Simulation summary

When S in fcc Cu at the Σ = 11 symmetric tilt boundary, GB plane (113), rotation axis [1-10] (solute on the Cu site 1.2 Å away from the interface plane, boundary area of 0.85 nm² per solute atom) is calculated with r2SCAN (remark: this method missed its lab check), the dopant or impurity segregation energy, bulk Cu substitutional site as zero (negative if trapped) is -0.38 eV.

We ran RPBE on Si at the coincidence interface of Cu(111) with N-terminated WC-type TaN(0001) (one solute atom per 0.66 nm², matched at 4:3 surface cells, rotated by 30°, TaN strained by -0.6% and -0.6%) (remark: not checked against measurements; an idealized interface, with no sites tried inside the TaN) and found that its E_seg at the most favorable segregation site, relative to a substitutional site in bulk Cu (negative if bound) is -0.48 eV.

We ran PBEsol on manganese at the coincidence-lattice interface of copper (111) with the (0001) face of β-phase Si3N4 (0.50 nm² of interface per solute atom, surface cell ratio 9:1, relative rotation 0°, residual Si3N4 strain -0.3% / -0.3%) (remark: not checked against measurements; an idealized interface, with no sites tried inside the Si3N4) and found that its E_seg at the most favorable segregation site, relative to a substitutional site in bulk Cu (negative if bound) is -0.43 eV.

When Mn at the coincidence interface of Cu(001) with TiN(001) (substituting for Cu 0.9 Å from the interface plane, one solute atom per 0.83 nm², matched at 13:9 surface cells, rotated by 33.7°, TiN strained by 1.5% and 1.5%) is calculated with r2SCAN (remark: not checked against measurements; an idealized interface, with no sites tried inside the TiN), the dopant or impurity segregation energy, bulk Cu substitutional site as zero (negative if trapped) is -0.49 eV.

We ran r2SCAN on Ag at the coincidence-lattice interface between Cu(111) and Si-terminated 3C-SiC(111) (substitutional solute on the Cu sublattice at 1.0 Å from the interfacial plane, 0.72 nm² per solute, 13:9 supercell matching, rotation 13.9°, in-plane strain in SiC of -1.4% and -1.4%) (remark: not checked against measurements; an idealized interface, with no sites tried inside the SiC) and found that its dopant or impurity segregation energy, bulk Cu substitutional site as zero (negative if trapped) is -0.06 eV.